Calculated properties

* a Ge dangling bond (backed by two Si and one Ge) near the interface of SiO2 on relaxed Si0.25Ge0.75(001), 1.4 Å into the Si0.25Ge0.75 from interface 1, total charge +1, reaction: Ge-H + H on an anion → bare Ge + H2: DFT-r2SCAN (remark: one path at one site in one model; the same calculation in HSE06 missed its lab check) activated-complex energy relative to an isolated uncharged dangling bond, H$_2$ in vacuum and a hole at the Si$_{0.25}$Ge$_{0.75}$ valence-band top 0.79 eV, final-state energy relative to the isolated neutral dangling bond, gas-phase H$_2$ and a hole at the Si$_{0.25}$Ge$_{0.75}$ VBM 0.35 eV